Relaxed structures from a DFT study of a free-standing 0.45 nm thick (100) film of TaC (Fm-3m); 2 atomic layers

They can include metastable forms, forms that only their symmetry keeps from distorting, and reference structures, such as a clean host or a free molecule. Many lattices were held, and may come from another functional.

A film (2 C and 2 Ta atoms), relaxed in PBEsol:
4
Lattice="3.1587 0 0 0 3.1587 0 0 0 17.2" pbc="T T F"
C 0 0 7.469
Ta 1.579 1.579 7.592
Ta 0 0 9.608
C 1.579 1.579 9.731

A film (2 C and 2 Ta atoms), relaxed in r2SCAN:
4
Lattice="3.1587 0 0 0 3.1587 0 0 0 17.2" pbc="T T F"
C 0 0 7.464
Ta 1.579 1.579 7.589
Ta 0 0 9.611
C 1.579 1.579 9.736
